{"formula": "amorphous In-Ga mixed oxide with a molar In-to-Ga ratio of 1:1", "case": "In atom (bonded to 6 O at 2.05 to 2.43 Å), defect-free, quenched sample 5", "xc": "r2SCAN meta-GGA", "remark": "such values missed their lab check, which had only other elements; a learned potential made the glass", "indium-115 quadrupolar coupling C_Q [MHz]": -284, "asymmetry parameter of the nuclear quadrupole interaction": 0.86}
{"formula": "amorphous In-Ga mixed oxide with a molar In-to-Ga ratio of 2:1", "case": "In atom (with a share of the trapped electrons; neighbours O at 2.10, 2.29, 2.37 and 2.45 Å; H at 2.22 Å; nearest metal Ga at 2.71 Å; 1.76 Å from the defect) at an O vacancy with one H 2.8 Å away (charge -1; as H on metal; the missing O was bonded to 2 In and 2 Ga; the metals nearest to the vacant site are In at 1.8 Å, Ga at 1.9 Å, In at 2.2 Å, Ga at 2.5 Å and Ga at 3.6 Å)", "xc": "HSE06 on r2SCAN geometries", "remark": "such values missed their lab check, which had only other elements; a learned potential made the glass; metals trap two of the electrons, and in HSE06 such forms are almost never as stable as charge +1; includes a lasting rearrangement of the glass", "indium-115 quadrupolar coupling C_Q [MHz]": -456, "asymmetry parameter of the nuclear quadrupole interaction": 0.21}
{"formula": "amorphous In-Ga mixed oxide with a molar In-to-Ga ratio of 3:1", "case": "In atom (bonded to 4 O and 1 H; to 4 O without the defect; 2.08 Å from the defect) at interstitial H (charge -1; as H on metal; nearest metals In at 2.0 Å, In at 2.1 Å, In at 2.1 Å, In at 2.4 Å and In at 4.0 Å)", "xc": "HSE06 on r2SCAN geometries", "remark": "such values missed their lab check, which had only other elements; a learned potential made the glass; usually not the lowest form at this charge", "indium-115 quadrupolar coupling C_Q [MHz]": 178}
{"formula": "amorphous In-Zn mixed oxide with a molar In-to-Zn ratio of 2:1", "case": "In atom (bonded to 5 O; 2.75 Å from the defect) at two interstitial H from a split H2 (charge 0; as one H on metal and a hydroxyl; the metals nearest to either H are Zn at 1.6 Å, Zn at 2.4 Å, In at 2.5 Å, Zn at 2.6 Å and In at 2.7 Å)", "xc": "HSE06 on r2SCAN geometries", "remark": "such values missed their lab check, which had only other elements; a learned potential made the glass; the sign means little, as η is near 1", "indium-115 quadrupolar coupling C_Q [MHz]": 235}